compound, symmetry, system, method, mean density of states in a window of roughly ±0.4 eV centred on EF [states/eV per atom]
PtNiCu2Al6, P3m1, "neutral Cu vacancy (next to 8 Al and 3 Pt), 30-atom cell", DFT-HSE06, 0.166
rutile WO2, P42/mnm, -, WC, 0.284